Crystal; Symmetry; System; Functional; Remark; Result
CCuFe; P21/m; -; r2SCAN meta-GGA; -; "volumetric mass density 6.57 g cm⁻³; decomposition energy ΔEd (compound minus competing phases) 47 meV atom⁻¹; atomization energy per atom 5.34 eV atom⁻¹; DOS at the Fermi level 0.37 per eV per atom"
Ba3O5Zn2; P21/c; -; r2SCAN meta-GGA; -; calculated band gap Eg 2.3 eV
AsCr; P63/mmc; -; r2SCAN meta-GGA; -; incompressibility 103 GPa
ScMnCoSi2; P4/nmm; double counting: fixed, bands: pbesol, kelvin: 600; PBEsol+DMFT at 600 K with a fixed double counting, paramagnetic; -; "DMFT-calculated electronic gap of the paramagnet 0.0 eV; DMFT persistent local moment 1.93 μB; instantaneous local moment from dynamical mean-field theory 2.61 μB"
Cd5Fe18O32; R3m; -; r²SCAN+U; -; incompressibility 166 GPa
MnTe2Ti; Pc; -; r²SCAN+rVV10; -; magnetic moment 0.0 Bohr magnetons per atom
AlCaSn5; Cmc21; -; r2SCAN meta-GGA; -; "volumetric mass density 5.28 g cm⁻³; decomposition energy ΔEd (compound minus competing phases) 141 meV atom⁻¹; atomization energy per atom 3.23 eV atom⁻¹; DOS at the Fermi level 0.36 per eV per atom"
N3Nd2Zr3; P2/c; -; r2SCAN meta-GGA; -; cell volume per atom 17 Å³/atom
MnP2SZr; P21/m; -; r²SCAN+rVV10; -; "volumetric mass density 4.95 g cm⁻³; decomposition energy ΔEd (compound minus competing phases) 82 meV atom⁻¹; atomization energy per atom 4.98 eV atom⁻¹; DOS at the Fermi level 0.23 per eV per atom"
CrO4V; Pmn21; -; a test of r²SCAN+U's magnetic order (no splitting calculated); not an altermagnet; HSE06-calculated average altermagnetic (AM) splitting of opposite-spin bands 0.000 eV
Ni2SiV9; P-3c1; double counting: fixed, bands: r2scan, kelvin: 600; r²SCAN+DMFT at 600 K with a fixed double counting, paramagnetic; -; "DMFT-calculated electronic gap of the paramagnet 0.0 eV; DMFT mass renormalization 1.25; coefficient of the T-linear electronic heat capacity per formula unit in DMFT 36.1 mJ/(mol K²); largest persistent on-site moment along one axis in the paramagnetic DMFT solution 0.21 μB; largest DMFT instantaneous on-site magnetic moment (z component) 1.85 μB"
Co3IrS8Zn2; P-43m; -; HSE06 hybrid DFT; -; "calculated smallest direct gap 1.82 eV; calculated Eg (with SOC) 1.58 eV"
FeO4Sb; P21/c; -; r²SCAN+U; -; cell volume per atom 11 Å³/atom
Ni2Pd2Rh; R-3m; -; r2SCAN meta-GGA; -; incompressibility 197 GPa
AgCaF5Sr; R-3m; -; r2SCAN meta-GGA; -; "volumetric mass density 4.49 g cm⁻³; decomposition energy ΔEd (compound minus competing phases) 44 meV atom⁻¹; atomization energy per atom 4.82 eV atom⁻¹"
Be2Cu3O5; P42/mmc; -; HSE06 hybrid DFT; -; HSE06-calculated average altermagnetic (AM) splitting of opposite-spin bands 0.333 eV
Ag2HfO5Rh; P21/m; -; r2SCAN meta-GGA; -; heat of formation -1.5 eV atom⁻¹
YRu3P4; P21/m; -; r²SCAN+rVV10; the magnetic order is undecided; magnetic moment 0.0 Bohr magnetons per atom
CaCuFSe; P4/nmm; -; r2SCAN meta-GGA; -; heat of formation -2.2 eV atom⁻¹
Fe21Ga7O40; P1; -; r²SCAN+U; -; heat of formation -1.8 eV atom⁻¹
C3Cr2GaTi2; P63/mmc; -; DFT (PBEsol); -; cell volume per atom 10 Å³/atom
AgCuS2Sb2Te2; Pmn21; -; HSE06 hybrid DFT; -; calculated band gap Eg 1.5 eV
TlRhO3; Cmcm; -; r2SCAN meta-GGA; -; heat of formation -0.8 eV atom⁻¹
ordered Sr0.25Ca0.75CrO2; P4/mmm; -; r²SCAN+U; -; magnetic moment 0.0 Bohr magnetons per atom